1. reaction [Ag(C$_{2}$H$_{8}$N$_{2}$)(H$_{2}$O)$_{2}$]⁺ + C$_{2}$H$_{8}$N$_{2}$ ⇌ [Ag(C$_{2}$H$_{8}$N$_{2}$)$_{2}$]⁺ + 2 H$_{2}$O in water, ligand, in any protonation state: ethylenediamine: LC-ωPBE-D3(BJ)/SMD//B3LYP-D4 with no outer waters (remark: the same calculation in ωB97M-V/SMD missed its lab check; the method's mean absolute error on like measurements is 10.4 log units) log10 of the binding constant at 25 °C 8.3